Computed values

Y2Ni9B (P6/mmm, #191) by r²SCAN (remark: the magnetic order is undecided) -> total magnetic moment per atom 0.0 Bohr magnetons per atom
ZrFeSi (Pnma, #62) by r²SCAN -> calculated density 6.29 g/cm³, E_hull (compound itself excluded from the hull) -41 meV atom⁻¹, cohesive energy 5.71 eV atom⁻¹, DOS(EF) 0.25 per eV per atom
(012) AlHfF7 surface (P2_1/c, #14) by r²SCAN -> γ_surf 0.8 J/m²
SrHf2N3 (P-3m1, #164) by GGA-PBEsol -> bulk elastic modulus 197 GPa
MgBe2S3 (Cc, #9) by HSE -> theoretical VBM–CBM gap 4.1 eV
MgAl2Te2S2 (P-3m1) by r2SCAN+rVV10 -> calculated density 3.62 g/cm³, E_hull (compound itself excluded from the hull) 9 meV atom⁻¹, cohesive energy 3.97 eV atom⁻¹
(021) radium nitrate surface (P-1, #2) by r2SCAN+rVV10 -> γ_surf 0.3 J/m²
CaAcGe3 (Cmcm, #63) by r²SCAN -> total magnetic moment per atom 0.0 Bohr magnetons per atom
orthorhombic lanthanum manganese oxide by HSE -> theoretical VBM–CBM gap 2.7 eV; vs experimental value: optical gap 1.1 eV (orthorhombic perovskite)
RbSc2Ti3N6 (P3m1, #156) by r²SCAN -> calculated density 4.85 g/cm³, E_hull (compound itself excluded from the hull) 27 meV atom⁻¹, cohesive energy 6.01 eV atom⁻¹, DOS(EF) 0.16 per eV per atom
ScAl3N4 (Amm2), (100) surface by r²SCAN (remark: from the mean of two faces 2.0 eV apart) -> E_vac − E_CBM (semilocal DFT) 1.84 eV, semi-local DFT ionization potential (IP) 5.25 eV
Cs4IrSi22 (P42/mmc) by r²SCAN -> mean atomic volume 21 Å3/atom